First-principles data

Cu2O (Pn-3m), N on O's site next to Zn on Cu's site, charge 0, C3v symmetry by PBEsol at r2SCAN's lattice -> interatomic distance d_N–Cu from the defect N, averaged over 3 adjacent Cu atoms 1.813 Å